tetragonal Hf1 O8 Sn3 (I-42m), under 2.5 GPa by r2SCAN+rVV10 -> hole eff. mass (directional harmonic avg.) 1.559 m₀
Bi3SbTe6, sheet, +3.2% biaxial strain in its plane by r2SCAN (remark: doubtful) -> hole eff. mass (directional harmonic avg.) 0.674 m₀
tetragonal Ba2 O6 Ta1 Y1 (P4/mmm), +2% [110] uniaxial strain by PBE (remark: doubtful) -> hole eff. mass (directional harmonic avg.) 0.703 m₀
LaLuSi2O7 (C2), +2.25% shear strain between [100] and [010] by r2SCAN (remark: doubtful) -> hole eff. mass (directional harmonic avg.) 1.971 m₀
monoclinic Cd1 Mg2 O4 Zn1 (Pm), biaxially strained by -1.6% in the (001) plane by revPBE+D3(BJ) (remark: doubtful) -> hole eff. mass (directional harmonic avg.) 0.910 m₀
Al5As2Sb3 (R3m), on the lattice of Ga5As2Sb3 by TPSS -> hole eff. mass (directional harmonic avg.) 0.232 m₀
monoclinic Al1 Ga2 N6 Sc3 (Cm) by PBEsol -> hole eff. mass (directional harmonic avg.) 0.521 m₀
rhombohedral C5 Si4 Sn1 (R3m) by LDA -> hole eff. mass (directional harmonic avg.) 0.602 m₀
orthorhombic Ba1 O6 Sr1 Zr2 (Amm2), +4.5% (001) biaxial strain, out-of-plane dimension fixed by PBE (remark: doubtful) -> hole eff. mass (directional harmonic avg.) 1.526 m₀
rhombohedral As3 Ga5 P2 (R3m), biaxially strained by -4.5% in the (0001) plane by PBE -> hole eff. mass (directional harmonic avg.) 0.128 m₀, energy difference ΔE with respect to the unstrained lattice 49.89 meV atom⁻¹, mean in-plane normal stress in the tension-positive convention -8.494 GPa
cubic Al1 La1 O6 Sn1 Ti1 (F-43m), -3.6% strain along the [001] axis, no transverse cell relaxation by PBE -> hole eff. mass (directional harmonic avg.) 0.542 m₀
rhombohedral Cd3 S1 Se2 (R3), biaxially strained by +1% in the (0001) plane by PBE+D3(BJ) -> hole eff. mass (directional harmonic avg.) 0.212 m₀
monoclinic Hf1 O8 Si3 (P2/m) by PBE -> hole eff. mass (directional harmonic avg.) 1.654 m₀
rhombohedral Li1 Nb1 O6 Rb1 Ta1 (R3m) by PBE -> hole eff. mass (directional harmonic avg.) 1.564 m₀
tetragonal Mg1 O3 Zr1 (P4mm) by r2SCAN (remark: doubtful) -> hole eff. mass (directional harmonic avg.) 1.587 m₀
orthorhombic Ag3 P1 S4 (Pmn21) by PBEsol -> hole eff. mass (directional harmonic avg.) 0.766 m₀
monoclinic Mg2 S1 Te1 (Cm) by PBEsol -> hole eff. mass (directional harmonic avg.) 0.497 m₀
orthorhombic Ge2 Hf1 O8 Sn1 (Cmm2), biaxially strained by -1.2% in the (010) plane by mBJ -> hole eff. mass (directional harmonic avg.) 2.086 m₀
trigonal In3 N6 Sc2 Y1 (P3m1) by LDA -> hole eff. mass (directional harmonic avg.) 0.404 m₀
orthorhombic As1 Cl1 Ga1 Li1 (I212121) by rSCAN -> hole eff. mass (directional harmonic avg.) 0.760 m₀
RbK2Mn2F7 (I4/mmm), +1.5% biaxial strain in the (001) plane by vdW-DF (remark: not the ground state; doubtful) -> hole eff. mass (directional harmonic avg.) 7.369 m₀
Mo1 S4 W1, 2D slab, uniaxial strain ε_yy = -1%, y in-plane and ⊥ shortest lattice vector by r2SCAN (remark: doubtful) -> hole eff. mass (directional harmonic avg.) 0.468 m₀
tetragonal Ag1 K1 Mn1 S2 (I-4m2) by PBE (remark: not the ground state) -> hole eff. mass (directional harmonic avg.) 1.670 m₀, maximum atom-resolved spin moment 4.082 Bohr magnetons
zinc-blende AlP (F-43m) by LDA -> hole eff. mass (directional harmonic avg.) 0.347 m₀
trigonal Al1 As6 Ga5 (P3m1), -0.8% [1-100] uniaxial strain by PBE -> hole eff. mass (directional harmonic avg.) 0.060 m₀, energy difference ΔE with respect to the unstrained lattice 0.500 meV atom⁻¹, uniaxial stress (tension positive) -0.835 GPa
tetragonal Al1 Ga4 P5 (I-4m2) by LDA -> hole eff. mass (directional harmonic avg.) 0.227 m₀
monoclinic Al4 As1 P1 Sb2 (Pm) by PBEsol -> hole eff. mass (directional harmonic avg.) 0.209 m₀
trigonal Al3 Ga1 In2 N6 (P31m), +1.2% [0001] uniaxial strain by RPBE -> hole eff. mass (directional harmonic avg.) 0.470 m₀
rhombohedral Al1 In1 S3 (R3c), biaxially strained by -1% in the (0001) plane by PBEsol -> hole eff. mass (directional harmonic avg.) 0.633 m₀
SrBi2TiO6 (R32) by PBEsol -> hole eff. mass (directional harmonic avg.) 0.566 m₀
Al2SeS, sheet, +6% biaxial strain in its plane by r2SCAN+D4 (remark: doubtful) -> hole eff. mass (directional harmonic avg.) 1.861 m₀
orthorhombic Hf1 O8 Si1 Ti2 (Pmmm), under 7.5 GPa by r2SCAN -> hole eff. mass (directional harmonic avg.) 2.156 m₀